Calculated properties

## wurtzite AlN with 33.3% Lu on the cation sublattice, stress-free, Al32Lu16N48 SQS supercell, one configuration, monodomain
DFT (r2SCAN) results
remark: not checked against measurements
stiffness coefficient C11: 283 GPa
stiffness coefficient C12: 135 GPa
stiffness coefficient C13: 125 GPa
stiffness coefficient C33: 229 GPa
stiffness coefficient C44: 89 GPa

## polar orthorhombic (space group No. 29) ZrO2 with Si on 6.25% of cation sites and uncompensated V_O on 3.12% of the O sublattice, unstressed, one Zr30Si2O62 special quasi-random structure, single-domain, long axis labelled 1, positive 3 along the polarization relative to the fluorite parent phase
DFT-PBEsol results
remark: not checked against measurements
stiffness coefficient C11: 320 GPa
stiffness coefficient C22: 358 GPa
stiffness coefficient C33: 360 GPa
stiffness coefficient C23: 129 GPa
stiffness coefficient C13: 109 GPa
stiffness coefficient C12: 127 GPa

## polar orthorhombic (Pca21) Hf0.5Zr0.5O2 with Y on 6.25% of the cation sites and compensating vacancies on 1.56% of the O sites, (001) film at -1% biaxial strain, one quasi-random Hf15Zr15Y2O63 cell, single domain, axis 1 the long one and 3 along the polarization as counted from fluorite
DFT (r2SCAN) results
remark: not checked against measurements
stiffness coefficient C11: 394 GPa
stiffness coefficient C22: 392 GPa
stiffness coefficient C33: 400 GPa
stiffness coefficient C23: 137 GPa
stiffness coefficient C13: 123 GPa
stiffness coefficient C12: 167 GPa

## (Na, Al)-codoped w-ZnO with Na on 8.33% and Al on 8.33% of cation sites, stress-free, Zn40Na4Al4O48 SQS supercell, one configuration, monodomain
DFT (LDA) results
remark: not checked against measurements
stiffness coefficient C11: 203 GPa
stiffness coefficient C12: 124 GPa
stiffness coefficient C13: 110 GPa
stiffness coefficient C33: 200 GPa
stiffness coefficient C44: 37 GPa

## wurtzite Al0.75Sc0.25N with 8.33% Y on the cation sublattice, single-domain (0001) epitaxial film, -3% biaxial strain, alloy modeled by one Al32Sc12Y4N48 SQS
DFT-PBEsol results
remark: not checked against measurements
stiffness coefficient C11: 297 GPa
stiffness coefficient C12: 168 GPa
stiffness coefficient C13: 131 GPa
stiffness coefficient C33: 260 GPa
stiffness coefficient C44: 68 GPa

## (B, Y)-codoped w-AlN with B on 8.33% and Y on 8.33% of cation sites, stress-free, Al40B4Y4N48 SQS supercell, one configuration, monodomain
r²SCAN+rVV10 results
remark: not checked against measurements
stiffness coefficient C11: 334 GPa
stiffness coefficient C12: 129 GPa
stiffness coefficient C13: 120 GPa
stiffness coefficient C33: 328 GPa
stiffness coefficient C44: 102 GPa

## polar orthorhombic (Pca21) Hf0.5Zr0.5O2 with Al on 6.25% of the cation sites, Ge on 3.12% of the cation sites and compensating vacancies on 1.56% of the O sites, stress-free, one quasi-random Zr15Hf14Al2GeO63 cell, single domain, axis 1 the long one and 3 along the polarization as counted from fluorite
DFT-PBEsol results
remark: not checked against measurements
stiffness coefficient C11: 298 GPa
stiffness coefficient C22: 375 GPa
stiffness coefficient C33: 383 GPa
stiffness coefficient C23: 133 GPa
stiffness coefficient C13: 95 GPa
stiffness coefficient C12: 124 GPa

## Ti-doped polar orthorhombic ZrO2 (Pca2₁) with Ti on 6.25% of cation sites, biaxially strained (0%) (001) film, one Zr30Ti2O64 special quasi-random supercell, monodomain state, direction 1 the long axis and direction 3 the polar axis, with P measured from fluorite
DFT (LDA) results
remark: not checked against measurements
stiffness coefficient C11: 381 GPa
stiffness coefficient C22: 386 GPa
stiffness coefficient C33: 369 GPa
stiffness coefficient C23: 127 GPa
stiffness coefficient C13: 115 GPa
stiffness coefficient C12: 152 GPa

## wurtzite GaN with 16.7% B on the cation sublattice, single-domain (0001) epitaxial film, -3% biaxial strain, alloy modeled by one Ga40B8N48 SQS
DFT (LDA) results
remark: not checked against measurements
stiffness coefficient C11: 473 GPa
stiffness coefficient C12: 197 GPa
stiffness coefficient C13: 119 GPa
stiffness coefficient C33: 468 GPa
stiffness coefficient C44: 104 GPa

## wurtzite AlN with Ca on 8.33% of the cation sites and Zr on 8.33% of the cation sites, (0001) film at 0% biaxial strain, one quasi-random Al40Ca4Zr4N48 cell, single domain
DFT (r2SCAN) results
remark: not checked against measurements
stiffness coefficient C11: 326 GPa
stiffness coefficient C12: 136 GPa
stiffness coefficient C13: 115 GPa
stiffness coefficient C33: 288 GPa
stiffness coefficient C44: 100 GPa

## wurtzite AlN with B on 8.33% of the cation sites, with the dopants confined to every second basal plane, stress-free, Al44B4N48 cell, single domain
hybrid DFT (HSE06) results
remark: not checked against measurements
stiffness coefficient C11: 421 GPa
stiffness coefficient C12: 146 GPa
stiffness coefficient C13: 115 GPa
stiffness coefficient C33: 397 GPa
stiffness coefficient C44: 128 GPa

## polar orthorhombic (Pca21) HfO2 with Mg on 6.25% of the cation sites and compensating vacancies on 3.12% of the O sites, (111) film at 0% biaxial strain, one quasi-random Hf30Mg2O62 cell, single domain, axis 1 the long one and 3 along the polarization as counted from fluorite
r²SCAN+rVV10 results
remark: not checked against measurements
stiffness coefficient C11: 373 GPa
stiffness coefficient C22: 393 GPa
stiffness coefficient C33: 402 GPa
stiffness coefficient C23: 132 GPa
stiffness coefficient C13: 114 GPa
stiffness coefficient C12: 145 GPa

## polar orthorhombic Hf0.5Zr0.5O2 (space group 29) with cation-site Gd at 6.25% and compensating O vacancies on 1.56% of the O sublattice, biaxially strained (-1%) (001) film, one Hf15Zr15Gd2O63 special quasi-random supercell, monodomain state, direction 1 the long axis and direction 3 the polar axis, with P measured from fluorite
r²SCAN+rVV10 results
remark: not checked against measurements
stiffness coefficient C11: 406 GPa
stiffness coefficient C22: 384 GPa
stiffness coefficient C33: 389 GPa
stiffness coefficient C23: 133 GPa
stiffness coefficient C13: 129 GPa
stiffness coefficient C12: 172 GPa

## (Zn, Ti)-codoped w-GaN with Zn on 8.33% and Ti on 8.33% of cation sites, stress-free, Ga40Zn4Ti4N48 SQS supercell, one configuration, monodomain
DFT-PBEsol results
remark: not checked against measurements
stiffness coefficient C11: 320 GPa
stiffness coefficient C12: 131 GPa
stiffness coefficient C13: 101 GPa
stiffness coefficient C33: 338 GPa
stiffness coefficient C44: 82 GPa

## polar orthorhombic (Pca21) Hf0.5Zr0.5O2 with Y on 12.5% of the cation sites and Nb on 12.5% of the cation sites, stress-free, one quasi-random Hf12Zr12Y4Nb4O64 cell, single domain, axis 1 the long one and 3 along the polarization as counted from fluorite
DFT (LDA) results
remark: not checked against measurements
stiffness coefficient C11: 381 GPa
stiffness coefficient C22: 385 GPa
stiffness coefficient C33: 360 GPa
stiffness coefficient C23: 130 GPa
stiffness coefficient C13: 121 GPa
stiffness coefficient C12: 156 GPa

## (Zn, Si)-codoped w-Al0.75Sc0.25N with Zn on 4.17% and Si on 4.17% of cation sites, stress-free, Al32Sc12Si2Zn2N48 SQS supercell, one configuration, monodomain
hybrid DFT (HSE06) results
remark: not checked against measurements
stiffness coefficient C11: 329 GPa
stiffness coefficient C12: 146 GPa
stiffness coefficient C13: 128 GPa
stiffness coefficient C33: 249 GPa
stiffness coefficient C44: 104 GPa